Calculated properties

tetragonal PdK$_{2}$H$_{4}$ (I4/mmm) by DFT-r2SCAN => H$_{2}$ release energy 0.93 eV per molecule, first-step weight loss due to H$_{2}$ release 1.07 %
tetragonal Zn$_{2}$Y$_{7}$H$_{10}$ (I4/mmm) by DFT-r2SCAN => H$_{2}$ release energy 2.38 eV per molecule, first-step weight loss due to H$_{2}$ release 1.32 %
tetragonal Be$_{2}$Rh$_{3}$Li$_{14}$H$_{11}$ (I4mm) by DFT-r2SCAN (remark: the crystal is unstable) => H$_{2}$ release energy 1.69 eV per molecule
NaGaH4 (P21/c) by DFT-r2SCAN (remark: the crystal is unstable) => H$_{2}$ release energy -0.79 eV per molecule
PrY3H6 (R-3m) by r2SCANh (remark: the crystal is unstable) => H$_{2}$ release energy 2.29 eV per molecule
orthorhombic sodium aluminum hydride (NaAlH$_{4}$) (Imma) by DFT-r2SCAN (remark: the crystal is unstable) => H$_{2}$ release energy 0.15 eV per molecule
orthorhombic BeMgH$_{4}$ (Pnma) by DFT-r2SCAN (remark: the crystal is unstable) => H$_{2}$ release energy 0.20 eV per molecule
tetragonal Y$_{2}$LaH$_{6}$ (I4/mmm) by DFT-r2SCAN (remark: the crystal is unstable) => H$_{2}$ release energy 2.11 eV per molecule
Mg3Be7H20 (Pc) by r2SCANh => H$_{2}$ release energy 0.26 eV per molecule, first-step weight loss due to H$_{2}$ release 9.04 %
monoclinic lithium aluminium hydride (LiAlH$_{4}$) (P2$_{1}$/c) by DFT-r2SCAN => H$_{2}$ release energy 0.23 eV per molecule, first-step weight loss due to H$_{2}$ release 5.31 %
RbKLiAlH6 (R-3m) by DFT-r2SCAN => H$_{2}$ release energy 1.03 eV per molecule, first-step weight loss due to H$_{2}$ release 2.86 %
cubic La$_{4}$H$_{7}$ (P$\bar{4}$3m) by DFT-r2SCAN (remark: the crystal is unstable) => H$_{2}$ release energy 2.14 eV per molecule
tetragonal CrVH$_{4}$ (P4/mmm) by DFT-r2SCAN => H$_{2}$ release energy 0.12 eV per molecule, first-step weight loss due to H$_{2}$ release 1.88 %
LiMgRhH6 (F-43m) by DFT-r2SCAN => H$_{2}$ release energy 0.63 eV per molecule, first-step weight loss due to H$_{2}$ release 1.44 %
tetragonal Be$_{3}$Rh$_{4}$Li$_{18}$H$_{15}$ (I4mm) by DFT-r2SCAN (remark: the crystal is unstable) => H$_{2}$ release energy 1.73 eV per molecule
monoclinic BeBH$_{4}$ (C2/m) by DFT-r2SCAN (remark: the crystal is unstable) => H$_{2}$ release energy -0.63 eV per molecule
orthorhombic potassium germyl (KGeH$_{3}$) (Pnma), species: H2, start: crystal by r2SCANh => H$_{2}$ release energy 0.22 eV per molecule, first-step weight loss due to H$_{2}$ release 1.76 %
tetragonal sodium tetrahydroborate (NaBH$_{4}$) (P4$_{2}$/nmc) by DFT-r2SCAN => H$_{2}$ release energy 0.96 eV per molecule, first-step weight loss due to H$_{2}$ release 5.77 %
tetragonal RhCa$_{2}$LiH$_{5}$ (P4/mmm) by DFT-r2SCAN => H$_{2}$ release energy 1.73 eV per molecule, first-step weight loss due to H$_{2}$ release 0.86 %
tetragonal NiMgH$_{2}$ (P4/mmm) by DFT-r2SCAN (remark: the crystal is unstable) => H$_{2}$ release energy -0.16 eV per molecule